First-principles data

Crystal & Symmetry & Case & Method & Remark & EA [eV] & expt. \\
\hline
Sn3ZrSe8 & P-3m1 & 2D sheet, 1-layer & r2SCAN+D3(BJ) & - & 5.81 & - \\
AlGaO3(0001) slab & R-3 & 17.9 Å thick & PBE+D4 & - & 3.19 & - \\
InI(010) slab & Cmcm & 18.7 Å thick & DFT-LDA & - & 3.56 & - \\
In3P2Sb(11-20) slab & P3m1 & 6.5 Å thick & revPBE & - & 4.28 & - \\
PbSe & - & film with its surfaces parallel to the (001) planes, thickness: approx. 9 Å & MS2 & - & 3.66 & - \\
Cd5S3SeTe(11-20) slab & R3m & 8.5 Å thick & PBE+D3(BJ) & - & 4.15 & - \\
BiAuSr(11-20) slab & P63/mmc & 4.9 Å thick & DFT (PBE) & - & 3.12 & - \\
Sn2PbGe3Se6 & - & sheet & DFT (PBEsol) & doubtful & 3.80 & - \\
chalcopyrite AgGaSe2 & I-42d & (110) surface, 8.6 Å film & AM05 & - & 4.24 & - \\
InAlN2 & I-42d & (110) surface, 10.0 Å film & DFT (PBEsol) & - & 4.37 & - \\
β-V2O5 & - & 2D sheet, 2 layers thick & r2SCAN meta-GGA & - & 7.31 & V2O5 (Pmmn): electron affinity = 6.46 eV \\
rhombohedral perovskite GaLaO3(11-20) slab & - & 11.2 Å thick & revPBE+D3(BJ) & - & 3.43 & - \\